Task: estimate the DD-PBE0 on HSE06 geometries result for a defect pair of a hafnium-on-zirconium substitution and a titanium-on-zirconium substitution in monoclinic ZrO2 in P2_1/c, No. 14 (charge -1, spin 1/2, about C1 symmetry, nucleus: Zr with 7 O at 2.06 to 2.29 Å, 3.43 Å from the atom with the most spin) (remark: hardly checked against measurements for such a metal; the isotropic part lacks core polarization).
Answer: b(⁹¹Zr) (axial hf coupling, A∥ = a + 2b) -0.28 MHz

Q: What does DD-PBE0 on HSE06 geometries give for a defect pair of a lanthanum-on-zirconium substitution and an yttrium-on-zirconium substitution in ordered Hf0.5Zr0.5O2 in Pc, No. 7 (polar orthorhombic phase, Hf and Zr in alternate (001) planes, charge -1, spin 1/2, about C1 symmetry, nucleus: Zr with 7 O at 2.05 to 2.21 Å, 3.11 Å from the atom with the most spin) (remark: this charge is never the stable one; the isotropic part lacks core polarization)?
A: The b(⁹¹Zr) (axial hf coupling, A∥ = a + 2b) is 0.16 MHz.